Computed values

1. ferroelectric orthorhombic zirconia, Be incorporated on the Zr sublattice, at the chemical potential limit most favorable to the defect: r2SCAN with HSE06 band edges (remark: further charges may be stable) defect formation energy at mid-gap 1.62 eV
2. (001) CeNiGe2 surface in Cmcm, outermost layer CeNiGe2, subsurface CeNiGe2: r2SCAN meta-GGA change in distance of the outermost Ce atoms from the slab midplane on relaxation -0.04 Å, change in distance of the outermost Ni atoms from the slab midplane on relaxation -0.12 Å
3. ordered Ga0.2Al0.8Sb in Imm2, Si incorporated on the Al sublattice, Wyck. 4d, x/a = 0, y/b = 0.4, z/c = 0.0: r2SCAN+rVV10 with HSE06 band edges (remark: further charges may be stable) zero-phonon line for hole capture in charge state -1 1.38 eV, relaxation energy E_rel (hole capture, initial charge -1) 1.16 eV
4. ordered Sr0.5Ca0.5CO3 in Pmc21, Li incorporated on the Sr sublattice: HSE06 hybrid DFT (remark: further charges may be stable) charge-state transition level (0/−) referenced to the VBM 0.82 eV, charge-state transition level (0/−) under the CBM 5.97 eV
5. c-boron nitride, Be incorporated on the B sublattice neighboring a N monovacancy: r2SCAN meta-GGA (remark: Be_B–v_N(-2) has rearranged away from the named sites) charge-state transition level (−/2−) referenced to the VBM 4.83 eV
6. B-tantalum pentoxide, Si interstitial: r2SCAN with HSE06 band edges (remark: further charges may be stable) zero-phonon line for hole capture in charge state +3 3.70 eV, relaxation energy E_rel (hole capture, initial charge +3) 0.97 eV, mean energy of the phonons coupled to hole capture by a centre of charge +3 79 meV, S (Huang–Rhys, lower bound) for h⁺ capture at q = +3 12.2, classical hole capture barrier (q = +3) 1.93 eV, PL peak position for radiative hole capture by the +3 charge state 2.73 eV
7. MgTi2O2(PO4)2 in P21/c, Cl on O's site, site 4e at 0.23 0.16 1.0, in the growth that favours it most: r2SCAN with HSE06 band edges (remark: further charges may be stable) formation energy at the VBM for charge state +1 -2.98 eV, formation energy at the VBM for charge state 0 0.70 eV
8. Cu2InGaS4 in I-4, (101) surface, ending in Cu over S, from the bulk band edges: HSE06 hybrid DFT electron affinity χ 4.21 eV